Calculated properties

With r²SCAN, we obtain for CrB-type YCo a formation energy of -0.1 eV per atom. With r²SCAN, we obtain for the (20-21) facet of ScMo<sub>3</sub> (P3m1) a surface energy of 2.5 J/m². With r2SCAN+U, we obtain for rhombohedral LaNiO<sub>3</sub> a formation energy of -2.5 eV per atom. With r²SCAN, we obtain for K<sub>2</sub>Pb<sub>2</sub>O<sub>3</sub> (I2<sub>1</sub>3) a theoretical band gap of 2.0 eV. With r²SCAN, we obtain for Hf<sub>2</sub>CN (R-3m) a formation energy of -1.6 eV per atom. With r²SCAN, we obtain for Li<sub>2</sub>Al<sub>2</sub>W<sub>3</sub>TeO<sub>16</sub> (Cmm2) a formation energy of -2.3 eV per atom. With r²SCAN, we obtain for Be<sub>6</sub>Al<sub>2</sub>O<sub>9</sub> (P-31m) a magnetic moment of 0.0 μB per atom. With r2SCAN+rVV10, we obtain for the (1 0 0) facet of LiCuZnSnS<sub>4</sub> (I-4) a surface energy of 0.9 J/m². Calculations on the (1 1 1) facet of Be<sub>8</sub>Ge<sub>8</sub>P<sub>15</sub>N (P1) with r²SCAN yield a surface energy of 1.1 J/m². Calculations on the (02-21) surface of Ni3V2O8 (R-3m) with r²SCAN yield a surface energy of 1.1 J/m². With r2SCAN+U+rVV10, we obtain for GeMoO<sub>2</sub>(PO<sub>4</sub>) (P2<sub>1</sub>/c) a largest atomic moment of 1.63 μB, a magnetisation of 0.00 T and a lead of parallel spins over the best other order of -64 meV per magnetic atom. With LDA, we obtain for Li<sub>2</sub>PrAlO<sub>4</sub> (I-42m) a density of 4.85 g/cm³. With r2SCAN+rVV10, we obtain for GeTa<sub>4</sub>Te<sub>4</sub> (Pbam) a magnetic moment of 0.0 μB per atom. With r2SCAN+U, we obtain for K<sub>2</sub>MnAs<sub>2</sub>O<sub>6</sub> (P2<sub>1</sub>) a theoretical least direct gap of 3.32 eV. Calculations on the (1 0 5) facet of Tl<sub>5</sub>Bi<sub>3</sub>O (I4/mcm) with r2SCAN+rVV10 yield a surface energy of 0.3 J/m². Calculations on Ca<sub>3</sub>WO<sub>6</sub> (R3) (gap: HSE06, wavelength: 589, thickness: 500) with r2SCAN with independent particles and HSE06's gap yield a spread of the onset of absorption between polarisations of 0.01 eV, an absorption coefficient at 589 nm of 0.00 per μm, a limiting solar efficiency of a film 500 nm thick of 0.0 %, an electronic permittivity by independent particles of 3.87 and a Abbe number of 29.8.